Calculations on Cu2VTeS3 (Cm) with DFT-r2SCAN (remark: doubtful: it includes the strain energy of another functional's geometry) yield an alloy formation enthalpy from the P-42m parent compounds Cu2VS4 and Cu2VTe4 of -14.04 meV/atom.